First-principles data

LC-ωPBE gives an As DB with one Al, one Ga and one In back bond near the Al₂O₃/As-terminated In₀.₅Ga₀.₅As(001) interface (1.0 Å into the In0.5Ga0.5As from interface 2, the lower As-terminated (001) face of In0.5Ga0.5As against Al2O3, total charge 0, reaction: As• + H2O → As-OH + H) (remark: one path at one site in one model; the dangling bond's spin starts on another atom; the released atom ends up bonded, not free; an end point may not be fully relaxed; the path dips below its start; not checked against measurements) an energy difference between final and initial states, E_f − Ei of 0.74 eV.

DD-PBE0 on HSE06 geometries predicts that Nb on Zr's site next to a vacancy of O in monoclinic ZrO2 in P21/c (charge +2, spin 1/2, on the O site with 3 Zr at a mean 2.09 Å, about C1 symmetry, nucleus: Nb with 6 O at 1.93 to 2.24 Å, part of the defect and with the most spin) (remark: transition-metal guests' couplings missed their lab check; the orbital term is left out, and may be large) has an anisotropic hyperfine constant b of ⁹³Nb (A∥ = a + 2b) of -87.4 MHz.

HSE06 ΔSCF on r2SCAN+rVV10 geometries gives a surface N atom (bonded to H and Si, and to Si of the adsorbate; donating an H bond to N; level with the adsorbate-free surface's top heavy atom) beside the adsorbed product of the step N-SiH(NMe2)2* + N2H4 → N-SiH(NMe2)(NHNH2)* + HNMe2 (earlier: SiH(NMe2)3 binds at N-H and loses NMe2 as HNMe2) on β-Si₃N₄(0001) slab terminated by 6.0 NH₂ and 6.0 NH per square nanometer of surface (coverage 0.67 per nm²) (remark: its lab check passed, but had no case like this; the product may have lower forms) a N 1s binding energy (referenced to the vacuum level of the adsorbate-free surface, calibrated to one measured line) of 401.36 eV and a ΔBE(N 1s) vs. the substrate peak of 0.92 eV.

rev-vdW-DF2 gives an ordered monolayer of the thiol C8H18S (R-SH → RS* + ½ H2, R = octyl) on clean Pd(111) (5.09 molecules per nm², 1 per cell) (remark: not checked against measurements; r2SCAN+rVV10's magnetism here may be an artefact) an energy change per molecule on reaction of the gas with the uncoated surface (negative if energy is released) of -2.03 eV, a SAM formation energy per area vs the unfunctionalized surface and gas-phase precursor (favorable when negative) of -10.3 eV/nm² and a work function Φ of the uncoated substrate of 5.57 eV.

transition-state theory with Eckart tunneling on CCSD(T)//ωB97X-D3(BJ) gives the gas-phase reaction NbF₅ + CH₃SH → Nb(CH₃S)F₄ + HF (remark: the same calculation in ωB97M-V missed its lab check on rates; its basis overbinds saddles with such heavy atoms, so the barrier is probably too low) a log10 of the high-pressure-limit rate constant (cm³ molecule⁻¹ s⁻¹) at 100 °C of -19.3, a log10 of the high-pressure-limit rate constant (cm³ molecule⁻¹ s⁻¹) at 200 °C of -18.2, a log10 of the high-pressure-limit rate constant (cm³ molecule⁻¹ s⁻¹) at 300 °C of -17.4 and a log10 of the high-pressure-limit rate constant (cm³ molecule⁻¹ s⁻¹) at 400 °C of -16.8.

r2SCAN+rVV10 predicts that the etch step *NH2 + *NH → *N + NH3(g) (NH3 forming from NH2 and a neighbouring NH; once the site has reacted with 3 HCl) on bare cubic TaN(100), distorted (1.54 nm² cell) (remark: not checked against measurements; other bonds change too; the ideal slab's distortion is peculiar to this cell; the initial surface may have a lower form; the reference surface relaxed to a lower form) has an energy of reaction with the products at infinite separation of 1.70 eV and a ΔE_rxn (to adsorbed products) of -0.35 eV.

r2SCAN on HSE06 geometries predicts that a magnesium dopant on a hafnium site in hafnium(IV) oxide in #29 (charge -1, spin 1/2, about C1 symmetry) (remark: this charge is never the stable one; the electron may be partly the host's own) has a spin population summed over all Hf atoms of -0.03 electrons, a spin population summed over all Mg atoms of -0.01 electrons and a spin population summed over all O atoms of 1.03 electrons.

r2SCAN+rVV10 gives the band of the O-H stretch of hydrogen-bonded OH bonded to Si (one mode per cell) at the reacting site after the step O-MoOCl3* + NH3 → O-MoOCl2(NH2)* + HCl (earlier: MoOCl4 binds at O-H and loses Cl as HCl) on alpha-cristobalite SiO₂ (101) surface carrying 4.9 × 10¹⁴ single silanols/cm² (1.6 nm² cell) (remark: not checked against measurements; the product may have lower forms) an IR intensity per cell from the dynamic dipole normal to the surface of 300 km/mol.

rev-vdW-DF2 gives SiH3Cl adsorbed on Ni/Si-terminated NiSi(111) precovered with 1.7 CH2CHCH2 per nm² (1.16 nm² cell) (remark: this method missed its lab check on clean surfaces; it binds differently on the clean surface) a ΔE_ads relative to the clean surface (positive = weaker adsorption) of -0.16 eV.

rev-vdW-DF2//r2SCAN+rVV10 gives SiHMe3 adsorbed on fluorinated bixbyite In2O3(111), with 3.4 bridging F per nm² (coverage 0.56 per nm², reacted: split into SiC3H9 (on O) and H (on O), 1 Si-H bond opened) (remark: not checked against measurements; electrons probably enter the slab's conduction band, so it's sensitive to the cell and method; other products may be lower) a reaction energy for chemisorption from the gas, with reaction at the surface (negative = exothermic) of -2.00 eV.

r2SCAN on HSE06 geometries gives an oxygen dopant on a phosphorus site neighboring a sulfur dopant on a phosphorus site in zincblende indium monophosphide in #216 (charge +1, spin 1/2, about Cs symmetry, nucleus: S with 4 In at 2.63 to 2.72 Å, part of the defect, 2.72 Å from the atom with the most spin) (remark: this charge is never the stable one) a ³³S nuclear quadrupole coupling constant of 2.49 MHz and a N↑ − N↓ in the atom's Voronoi cell of 0.029 electrons.

DD-r2SCAN predicts that a boron dopant on a gallium site neighboring a calcium dopant on a gallium site in hexagonal gallium mononitride (in its lowest form at each charge) (remark: not checked against measurements) has a relaxation volume of the defect with charge 0 of 5.2 Å^3, a dE_f/dε for biaxial strain in the (001) plane, tension positive, q = 0 of -172 meV/%, a rate of change of the formation energy with uniaxial-stress tensile strain along [100], q = 0, lowest value over orientations of -104 meV/% and a strain derivative of the defect formation energy for uniaxial stress along [100] (tensile strain positive), charge state 0, maximum over defect orientations of 33 meV/%.